Simulation summary

Task: estimate the r²SCAN result for AlCrN₂ (No. 166).
Answer: max. atomic moment 2.33 μ_B, magnetisation μ0M 0.00 T and energy advantage of parallel spin alignment over the best alternative arrangement -215 meV per magnetic atom

Q: What does r²SCAN give for GdAl₂Ge₂ (No. 164)?
A: The max. atomic moment is 7.09 μ_B, the magnetisation μ0M is 0.80 T, the modulus of the electron spin polarization P(EF) is 7 % and the energy advantage of parallel spin alignment over the best alternative arrangement is 4 meV per magnetic atom.

Q: What does GGA-PBE give for TiMnNi2Ga2 (P63/mmc)?
A: The max. atomic moment is 2.71 μ_B, the magnetisation μ0M is 0.31 T, the modulus of the electron spin polarization P(EF) is 0.0 % and the energy advantage of parallel spin alignment over the best alternative arrangement is 41 meV per magnetic atom.

Q: What does r2SCANh give for NaPrTc2O6 (Pmn21) (remark: 4f moments left out)?
A: The max. atomic moment is 1.58 μ_B, the magnetisation μ0M is 0.00 T and the energy advantage of parallel spin alignment over the best alternative arrangement is -228 meV per magnetic atom.

Q: What does r²SCAN give for AuCrS₂ (No. 166)?
A: The max. atomic moment is 2.74 μ_B, the magnetisation μ0M is 0.00 T and the energy advantage of parallel spin alignment over the best alternative arrangement is -5 meV per magnetic atom.

Task: estimate the r2SCAN+rVV10 result for KFeI₄ (No. 125).
Answer: max. atomic moment 3.70 μ_B, magnetisation μ0M 0.00 T and energy advantage of parallel spin alignment over the best alternative arrangement -34.7 meV per magnetic atom

Q: What does GGA-PBE give for CrRhF6 (R-3)?
A: The max. atomic moment is 2.33 μ_B, the magnetisation μ0M is 0.35 T and the energy advantage of parallel spin alignment over the best alternative arrangement is 2 meV per magnetic atom.

Q: What does r2SCAN+U give for CaCuMn₂O₆ (No. 65)?
A: The max. atomic moment is 2.63 μ_B, the magnetisation μ0M is 0.57 T and the energy advantage of parallel spin alignment over the best alternative arrangement is -33 meV per magnetic atom.

Task: estimate the r2SCAN+rVV10 result for UMoO₅ (No. 17).
Answer: max. atomic moment 0.92 μ_B, magnetisation μ0M 0.00 T and energy advantage of parallel spin alignment over the best alternative arrangement -30 meV per magnetic atom

Q: What does r²SCAN give for KLi₃Eu₂P₃ (No. 187)?
A: The max. atomic moment is 6.60 μ_B, the magnetisation μ0M is 0.00 T, the modulus of the electron spin polarization P(EF) is 0.0 % and the energy advantage of parallel spin alignment over the best alternative arrangement is -1 meV per magnetic atom.

Task: estimate the r²SCAN result for NaTlMnO₄ (No. 164).
Answer: max. atomic moment 0.85 μ_B, magnetisation μ0M 0.11 T, modulus of the electron spin polarization P(EF) 100 % and energy advantage of parallel spin alignment over the best alternative arrangement 16 meV per magnetic atom

Q: What does r2SCAN+rVV10 give for MnTaO₄ (No. 2)?
A: The max. atomic moment is 3.22 μ_B, the magnetisation μ0M is 0.00 T and the energy advantage of parallel spin alignment over the best alternative arrangement is -24 meV per magnetic atom.